Calculated properties

Crystal	Symmetry	Theory	Result
La6Ir3Sn	P21/m	DFT-r2SCAN	electron occupation of the 5s subshell per tin atom 1.4; barycentre of the filled part of the Sn 5s band referenced to the Fermi energy -6.86 eV; electron occupation of the 5p subshell per tin atom 3.0; barycentre of the filled part of the Sn 5p band referenced to the Fermi energy -1.35 eV
MgV2(PO4)2(OH)2	P-1	r²SCAN+U shifted to the HSE06 gap	refractive index n (λ → ∞) 1.73; optical dielectric constant 2.99; refractive index n (λ = 589 nm) 1.76; Δn(λ → ∞) 0.089; birefringence (λ = 589 nm) 0.097; Abbe number (νd) 40
Rh2Pt	P-3m1	DFT-r2SCAN	formation energy from the elements -0.01 eV/atom
AgInO(SeO4)	C2/c	DFT-HSE06	computed minimum direct band gap 2.47 eV; computed fundamental gap including spin–orbit effects 2.26 eV
NaMgAl(SO4)3	R3c	DFT-r2SCAN	electron DOS mass mde 0.53 m_e; conduction band effective density of states Nc at 300 K 9.7e+18 per cm³; energy separation between the two lowest conduction bands 1.28 eV; valence-band hole effective mass 2.6 m_e; m*_DOS,h 2.8 m_e; effective valence band density of states (300 K) 1.2e+20 per cm³
La3Pt13B2	P6/mmm	DFT-r2SCAN	formation energy from the elements -0.86 eV/atom
Ag2SiTe2Se	Cmc21	r²SCAN+rVV10 shifted to the HSE06 gap	computed offset of the absorption onset above the band gap 0.37 eV; optical absorption edge at 10 μm⁻¹ (direct transitions only) 1.83 eV; optical absorption coefficient for vertical transitions at a wavelength of 589 nm 21 per μm; ideal solar cell efficiency for a 0.5 μm thick absorber with direct absorption only 21.9 %
Co2RuInC	P4/mmm	DFT-r2SCAN	L* value 76; a* 1; CIELAB b* 9; CIELAB chroma C* 9